crystal; symmetry; method; shear modulus [GPa]; Young's modulus E [GPa]
NaBF4 (sodium tetrafluoroborate); I-4; PBE; 0.9; 2